Computed values

| Crystal | Space group | Functional | Average electron effective mass [m₀] |
|---|---|---|---|
| RaAg2SnSe4 | I222 | r²SCAN+rVV10 | 0.27 |